Calculated properties

F4H2Hg in C2/m
functional: EV93
mean electronic relative permittivity: 2.367
long-wavelength refractive index (mean over directions): 1.538

BeBrCl2Cs in Cc
functional: DFT (PBEsol)
mean electronic relative permittivity: 2.689
long-wavelength refractive index (mean over directions): 1.640